Task: estimate the LAK result for Ga2Au2ZrMg2 [C2/m].
Answer: reflectance at 589 nm 40.64 %, refractive index at 589 nm 2.844, extinction coefficient at 589 nm 2.095, refractive index at 193 nm 1.076 and extinction coefficient at 193 nm 2.003

Q: What does DFT (r2SCAN) give for Ni2RhSc3Si3 [Amm2]?
A: The reflectance at 589 nm is 45.66 %, the refractive index at 589 nm is 3.282, the extinction coefficient at 589 nm is 2.414, the refractive index at 193 nm is 1.812 and the extinction coefficient at 193 nm is 1.988.

Q: What does MGGAC give for an Ir dopant on a Ru site (Ir_Ru) in RuLaCa2O6 [R-3] (sublattice concentration 1/4) (remark: doubtful)?
A: The reflectance at 589 nm is 18.20 %, the refractive index at 589 nm is 2.463, the extinction coefficient at 589 nm is 0.225, the refractive index at 193 nm is 2.162 and the extinction coefficient at 193 nm is 0.967.

Q: What does DFT (PBEsol) give for neutral H in an interstitial position (H_i) in Al5Ga2InN8 [C222] (supercell size: 32 atoms)?
A: The reflectance at 589 nm is 12.32 %, the refractive index at 589 nm is 2.078, the extinction coefficient at 589 nm is 0.081, the refractive index at 193 nm is 2.699 and the extinction coefficient at 193 nm is 1.367.